DFT results

Task: estimate the r²SCAN result for ZrO2 in space group Pca2₁ (No. 29) ((011) film at -1% biaxial strain, single domain, axis 1 the long one and 3 along the polarization as counted from fluorite) (remark: not checked against measurements).
Answer: effective piezoelectric coefficient d33,f of a clamped film along the film normal -1.41 pm/V

Task: estimate the r2SCAN-D4//ωB97X-D3(BJ) result for the gas-phase dissociative electron attachment e⁻ + Ni(allyl) → Ni⁻ + allyl (remark: not checked against measurements).
Answer: thermodynamic threshold (T = 0 K) 1.08 eV

Q: What does ωB97M-V without VV10//ωB97X-D3(BJ) give for gaseous Nb(OEt)4 (name: tetraethoxoniobium)?
A: The dipole moment is 0.11 D.

Task: estimate the r²SCAN result for an O atom (neighbours Ga at 1.84 Å (which has 4 O), Ga at 1.86 Å (4 O), Zn at 2.02 Å (4 O)) in a-Ga-Zn-O (cation ratio Ga:Zn = 1:1) (defect-free, quenched sample 2) (remark: not checked against measurements; a learned potential made the glass).
Answer: O 1s BE shift (initial state only) vs. mean O BE of the defect-free film 0.13 eV

Q: What does PBEsol give for a single Mo adatom on Cu(100) with a quarter monolayer of C (remark: not checked against measurements; the adatom is metastable, as it's lower once it enters or rearranges the surface; it may sink or react before it hops; the added element's arrangement is assumed)?
A: The hopping barrier along the easiest diffusion direction is 0.405 eV.

Q: What does PBEsol give for perovskite CaTiO3 with 1 La for Ca and 1 Al for Ti in 8 formula units (one quasi-random cell, stress-free) (remark: not checked against measurements)?
A: The excess energy over a mechanical mixture of 0.875 perovskite CaTiO3 and 0.125 perovskite LaAlO3 is 25.4 meV per formula unit.

Q: What does LAK on r2SCAN geometries give for a Zn atom (with a share of the trapped electrons; neighbours O at 1.91, 1.99 and 2.10 Å; nearest metal Zn at 2.42 Å; 1.83 Å from the defect) at an O vacancy (charge 0; the missing O was bonded to 1 In and 3 Zn; nearest metals Zn at 1.5 Å, Zn at 1.7 Å, Zn at 1.8 Å, In at 2.3 Å and Zn at 3.3 Å) in a-InGaZnO (In:Ga:Zn = 1:1:4) (remark: such values missed their lab check; a learned potential made the glass)?
A: The ⁶⁷Zn quadrupolar coupling constant C_Q is 21.1 MHz and the EFG asymmetry parameter η is 0.79.

Task: estimate the r2SCAN ΔSCF on r2SCAN+rVV10 geometries result for an O atom (bonded to C, and to Ta of the surface; O-C 1.20 Å, O-surface Ta 2.27 Å; one of 2 alike) of intact adsorbed Mo(CO)6 on uncovered, distorted (100) face of TaN in its cubic phase (coverage 0.65 per nm²) (remark: its lab check passed, but had no case like this; the thin slab distorts; the surface is metastable, as it has a lower form; the slab is probably too thin, so it may be 0.4 eV off).
Answer: E_B(O 1s) (E_F = 0, calibrated to one experimental line) 532.84 eV

Task: estimate the r2SCAN-D4//ωB97X-D3(BJ) result for the EI fragmentation LaBr + e⁻ → Br⁺ + La + 2e⁻ in the gas phase (remark: not checked against measurements; includes a large, rough spin-orbit shift; a ground state's spin is unsure; an atom's spin-orbit lowering may be too small).
Answer: thermodynamic threshold (T = 0 K) 16.31 eV

Task: estimate the r2SCAN+rVV10 result for polar orthorhombic (Pca21) ZrO2 with Zn on 3.12% of the cation sites and compensating vacancies on 1.56% of the O sites (stress-free, one quasi-random Zr31ZnO63 cell, uniform polarization reversal with oxygen crossing the cation planes, through Pbcm).
Answer: volume per cation site (TS) 33.14 Å^3 and calculated E_gap (at the transition state) 3.65 eV

Q: What does ωB97M-V/SMD//B3LYP-D4 give for the aqueous-phase germanium–silicon bond oxidation of Ge(SiH3)(OH)2-SiH3 (a model cluster for SiGe) with H2O2 as the oxidant and F⁻ present (3 further explicit waters, etchant at 1 mol/L, its parts already together, multistep oxidation) (remark: this method missed its lab check)?
A: The electronic energy of the fourth transition state relative to the separated reactants (Ge-O forms, O-O breaks and 2 H transfers) is 11.7 kJ/mol and the relative electronic energy of the product complex (separated reactants set to zero) is -509.7 kJ mol⁻¹.

Task: estimate the scalar-relativistic r2SCAN result for an isolated pair of neutral Be and Hf atoms (lowest electronic state found, spin-unrestricted).
Answer: S² expectation value at an internuclear distance of 1 Å 0.00, S² expectation value at an internuclear distance of 1.1 Å 0.00, S² expectation value at an internuclear distance of 1.2 Å 0.00, S² expectation value at an internuclear distance of 1.3 Å 0.00, S² expectation value at an internuclear distance of 1.4 Å 0.00 and S² expectation value at an internuclear distance of 1.5 Å 0.00

Task: estimate the rev-vdW-DF2//r2SCAN+rVV10 result for the reaction SiH(NMe2)3 → Si(NMe2)3* + H* (SiH(NMe2)3 = tris(dimethylamino)silane) at a full inhibitor layer of (dimethylamino)trimethylsilane (bound by SiMe3(NMe2) → SiC5H14N* + ½ H2; 2.0 per nm²), less one molecule per cell, on bare W(110) (1.48 nm² cell) (remark: not checked against measurements; from a constrained structure, not a true saddle).
Answer: E_TS relative to the separated reactants -2.32 eV

Task: estimate the rev-vdW-DF2 result for MoO(OH)Cl* dissociation to MoO(OH)* and Cl* on the Mo/N termination of β-Mo2N(001) (remark: this method missed its lab check).
Answer: reaction barrier measured from the adsorbed reactant 0.15 eV

Task: estimate the rev-vdW-DF2 result for the elementary step SiCl3* + * → SiCl2* + Cl* on NbSi2(10-12) with Si termination (remark: this method missed its lab check).
Answer: reaction barrier measured from the adsorbed reactant 0.12 eV

Q: What does r²SCAN give for vanadium at the Ga position in gallium arsenide?
A: The QTAIM charge of the V atom with the defect in the 0 charge state is 1.23 e and the QTAIM charge of the V atom with the defect in the -1 charge state is 1.10 e.

Task: estimate the r²SCAN result for a Zn atom (bonded to 4 O; 2.81 Å from the defect) at an O vacancy (charge +2; the missing O was bonded to 2 In and 1 Zn; nearest metals Zn at 2.4 Å, Zn at 2.8 Å, In at 2.9 Å, Ga at 3.9 Å and Zn at 4.0 Å) in low-density non-crystalline InGaZnO4 (mass density 4.75 g/cm³) (remark: not checked against measurements; a learned potential made the glass; includes a lasting rearrangement of the glass; without the cell's charged background, about 0.2 eV higher per unit of positive charge; with the core hole its sign may differ).
Answer: Zn 1s BE shift (initial state only) vs. mean Zn BE of the defect-free film 0.36 eV and Zn 1s binding energy shift without final-state effects, relative to the same atom in the absence of the defect -0.29 eV

Task: estimate the LAK result for NbNiB2 (Pnma) (r2SCAN structure, axes b < a < c).
Answer: G/A (ballistic) across (001) 0.188 ×10¹⁵ S/m², G/A (ballistic) across (100) 0.433 ×10¹⁵ S/m², G/A (ballistic) across (010) 0.365 ×10¹⁵ S/m², G/A (ballistic) across (110) 0.351 ×10¹⁵ S/m², G/A (ballistic) across (101) 0.372 ×10¹⁵ S/m² and G/A (ballistic) across (011) 0.347 ×10¹⁵ S/m²

Task: estimate the r2SCAN on r2SCAN+rVV10 geometries result for a vacancy of O at the head-to-tail 90° domain wall on (101) in tetragonal PbTiO3 (charge +2, defect at (0.5, 0.5, 0) of the non-polar parent's cell, one defect per 89 Å² of wall) (remark: not checked against measurements; the periodic cell distorts the wall's potential step; uncorrected for its images' field, which can attract the wall).
Answer: defect binding energy at the domain wall, where positive values favour binding 0.170 eV and abs(E_domain 1 − E_domain 2) of the defect 0.265 eV

Q: What does PBEsol on r2SCAN geometries give for an extra Ca atom in amorphous SiO2 (mean over cells' lowest sites) (remark: not checked against measurements; a learned potential made the glass)?
A: The (+2/0) defect level above the top of the valence band is 3.43 eV.

Q: What does HISS give for substitutional N at the O site in a-InGaZnO with In:Ga:Zn = 1:1:2 (at an O site originally bonded to Zn at 1.94 Å, Zn at 2.00 Å, In at 2.12 Å, Ga at 2.14 Å) (remark: a learned potential made the glass; not checked against measurements, and a related check on crystals missed; one site in one model)?
A: The (+1/−1) defect level below the bottom of the conduction band is 1.75 eV and the (+1/−1) defect level above the top of the valence band is 1.72 eV.

Q: What does HSE06 ΔSCF on r2SCAN+rVV10 geometries give for a C atom (in C3H6O; bonded to O and 2 C, and to C of the surface) of reacted acetone (turned into C4H9O (with CH3 from the slab, on Si)) on α-cristobalite SiO2(101) with 2.4 OSiMe3 and 2.4 OH per nm² (coverage 0.61 per nm²) (remark: not checked against measurements; one of several forms of this termination; other products may be lower)?
A: The core-level C 1s binding-energy shift (relative to C bonded to O and 2 C in gaseous acetone) is -2.57 eV.

Q: What does ωB97M-V//ωB97X-D3(BJ) give for the gas-phase dissociative electron attachment e⁻ + SnMe(OMe)2 → SnMe(OMe) + OCH3⁻ (remark: not checked against measurements)?
A: The thermodynamic threshold (T = 0 K) is 0.30 eV.

Q: What does DD-PBE0 on HSE06 geometries give for F on O's site in HfSiO4 (I41/amd) (charge 0, spin 1/2, about Cs symmetry, nucleus: O with 1 Si at 1.62 Å and 2 Hf at 2.10 to 2.30 Å, 1.62 Å from the atom with the most spin, mean of 2 alike) (remark: this charge is never the stable one; the sign means little, as η is near 1)?
A: The quadrupolar coupling constant χ of oxygen-17 is 2.94 MHz.

Q: What does ωB97M-V//ωB97X-D3(BJ) give for the gas-phase dissociative ionization e⁻ + ZnEt2(NCMe) → ZnEt(NCMe)⁺ + C2H5 + 2 e⁻ (NCMe: acetonitrile) (remark: not checked against measurements)?
A: The thermodynamic threshold (T = 0 K) is 7.62 eV.

Task: estimate the r²SCAN result for Ru at the Al position (Ru_Al) in alpha-aluminum fluoride (R-3c) (remark: the spin is unsure).
Answer: on-site magnetic moment of Ru in the 0 charge state, integrated over the PAW sphere 0.89 μ_B

Task: estimate the ωB97M-V//ωB97X-D3(BJ) result for the gas-phase ion-pair formation e⁻ + Ti(NEtMe)2 → Ti(NEtMe)⁻ + NEtMe⁺ (rearranged) + e⁻ (remark: not checked against measurements).
Answer: thermodynamic threshold (T = 0 K) 7.92 eV

Task: estimate the binary-encounter-Bethe (BEB) theory on Hartree-Fock orbitals with an ωB97M-V threshold result for gaseous AlH2(CF3) (name: dihydrido(trifluoromethyl)aluminium) (remark: not checked against measurements).
Answer: Maxwellian electron-impact ionization rate coefficient at T_e = 2 eV 1.1e-16 m³/s, Maxwellian electron-impact ionization rate coefficient at T_e = 3 eV 1e-15 m³/s, Maxwellian electron-impact ionization rate coefficient at T_e = 5 eV 7.6e-15 m³/s and Maxwellian electron-impact ionization rate coefficient at T_e = 10 eV 4.5e-14 m³/s

Task: estimate the r²SCAN result for a Si dangling bond (backed by three Si, a centre of the Pb family) near the interface of SiO2 on Si(110) (0.9 Å into the Si from interface 2) (remark: one site in one model; one charge is only metastable; the same calculation in HSE06 failed its lab check).
Answer: E(+1/0) − E_V, with E_V of Si -0.07 eV and E(0/-1) − E_V, with E_V of Si 0.88 eV

Task: estimate the CCSD(T)//ωB97X-D3(BJ) result for the gas-phase dissociative ionization e⁻ + AcOEt → OAc + C2H5⁺ + 2 e⁻ (parent molecule: ethyl acetate).
Answer: thermodynamic threshold (T = 0 K) 11.91 eV

Q: What does r²SCAN give for an O atom (bonded to 1 Ga and 2 Zn; 3.15 Å from the defect) at interstitial H (charge -1; as a hydroxyl; nearest metals Zn at 2.5 Å, In at 2.7 Å, Ga at 2.8 Å, In at 2.8 Å and In at 3.0 Å) in amorphous In-Ga-Zn oxide (In:Ga:Zn = 1:3:2) (remark: such values missed their lab check; a learned potential made the glass; metals trap two of the electrons, and in HSE06 such forms are almost never as stable as charge +1; includes a lasting rearrangement of the glass; the sign means little, as η is near 1)?
A: The NQCC C_Q for ¹⁷O is 5.18 MHz and the EFG asymmetry parameter η is 0.96.

Task: estimate the r2SCAN with semicore states result for an In atom (bonded to 6 O at 2.11 to 2.56 Å) in amorphous In2O3 (defect-free, quenched sample 1) (remark: such values missed their lab check, which had only other elements; a learned potential made the glass).
Answer: C_Q(¹¹⁵In) -215 MHz